DFT results

crystal	system	method	remark	thermochemical threshold energy at 0 K [eV]
electron-impact ion-pair formation from gas-phase WO(NH2)2 yielding WO(NH2)⁺ and NH2⁻	-	r2SCAN-D4//ωB97X-D3(BJ)	not checked against measurements; a ground state's spin is unsure	11.49
gas-phase dissociative electron attachment e⁻ + YCl2(SMe) → YCl2 + SMe⁻	-	B2GP-PLYP-D3(BJ)//ωB97X-D3(BJ)	not checked against measurements	2.00
gas-phase ion-pair formation e⁻ + MgH(OiPr) → MgH⁻ + OiPr⁺ (rearranged) + e⁻	-	CCSD(T)//ωB97X-D3(BJ)	not checked against measurements	9.16
gas-phase dissociative ionization e⁻ + CuCp(C2H4) → Cu(C2H4)⁺ + Cp + 2 e⁻	-	PBE0-D3(BJ)//ωB97X-D3(BJ)	not checked against measurements	9.67
the gas-phase dissociative electron attachment e⁻ + AlHMe2 → AlHMe + CH3⁻	-	r2SCAN-D4//ωB97X-D3(BJ)	not checked against measurements	3.38
gas-phase dissociative electron attachment e⁻ + Ge(OMe)4 → Ge(OMe)3 + OCH3⁻	-	r2SCAN-D4//ωB97X-D3(BJ)	not checked against measurements	2.13
gas-phase dissociative ionization e⁻ + BH2(vinyl) → BH(vinyl) + H⁺ + 2 e⁻	-	r2SCAN-D4//ωB97X-D3(BJ)	not checked against measurements	17.67
RhF⁺ + O + 2e⁻ channel in electron ionization of gaseous RhOF	-	r2SCAN-D4//ωB97X-D3(BJ)	not checked against measurements	13.54
the gas-phase dissociative ionization e⁻ + AlCl3(NHMe2) → AlCl2(NHMe2) + Cl⁺ + 2 e⁻	-	CCSD(T)//ωB97X-D3(BJ)	not checked against measurements	18.30
gas-phase dissociative ionization e⁻ + Ta(NtBu)Br2 → TaBr2 + NtBu⁺ (rearranged) + 2 e⁻	-	ωB97M-V//ωB97X-D3(BJ)	not checked against measurements; a ground state's spin is unsure	12.17
electron-impact ion-pair formation from gas-phase C2F3Cl yielding CFCl⁺ and CF2⁻	parent molecule: chlorotrifluoroethylene	PBE0-D3(BJ)//ωB97X-D3(BJ)	not checked against measurements	13.43
dissociative attachment process e + HfCl2I → I⁻ + HfCl2 in the gas phase	-	PBE0-D3(BJ)//ωB97X-D3(BJ)	not checked against measurements	0.79
ZrF2Cl⁻ formation by electron attachment to gas-phase ZrF2Cl2 with loss of a neutral chlorine atom	-	B2GP-PLYP-D3(BJ)//ωB97X-D3(BJ)	not checked against measurements	3.89
dissociative attachment process e + NbOCl3 → O⁻ + NbCl3 in the gas phase	-	ωB97M-V//ωB97X-D3(BJ)	not checked against measurements; unsure, as CCSD(T) disagrees	5.83
the gas-phase dissociative ionization e⁻ + AcOEt → CH3C(O)OCH2⁺ + CH3 + 2 e⁻	parent molecule: ethyl acetate	ωB97M-V//ωB97X-D3(BJ)	-	10.94
dissociative attachment process e + MoHF3 → H⁻ + MoF3 in the gas phase	-	r2SCAN-D4//ωB97X-D3(BJ)	not checked against measurements	1.85